At the r2SCAN+rVV10 level, a Si dangling bond (backed by three Si, a centre of the Pb family) near the interface of SiO2 on Si(110) (0.9 Å into the Si from interface 1, total charge 0, reaction: Si• + HF → Si-F + H) (remark: one path at one site in one model; not checked against measurements) shows a reaction energy at infinite separation of reactants and products of 0.18 eV.